1. monoclinic In2Al6As5N3 (space group Pm, monoclinic): r2SCAN average distance from Al to the nearest atom 1.970 Å